{"formula": "ordered MgGe0.5Si0.5N2", "sg": "No. 4", "xc": "DFT (PBE)", "harmonic average of the effective mass of holes over crystal directions [m0]": 1.637}